fourfold vacancy in polar HfO2 at Δμ(O) = −3 eV
functional: VASP (HSE06 single points, Freysoldt)
energy depth of the first captured electron: 2.56 eV
defect relaxation energy for the first captured electron: 1.39 eV
optical ionisation energy of the first captured electron: 3.96 eV
E<sub>bind</sub>: 0.000 eV

Y<sub>2</sub>O<sub>3</sub> with a four-coordinated vacancy next to scandium under Δμ(O) = −2 eV conditions
functional: VASP (PBEsol, Makov-Payne)
energy depth of the first captured electron: 1.79 eV
defect relaxation energy for the first captured electron: 0.888 eV
defect correlation energy U: 0.780 eV
E<sub>bind</sub>: 0.484 eV

ZrO<sub>2</sub> with a four-coordinated vacancy next to germanium under Δμ(O) = −3 eV conditions
functional: VASP (PBEsol, Makov-Payne)
energy depth of the first captured electron: 1.14 eV
optical ionisation energy of the first captured electron: 2.92 eV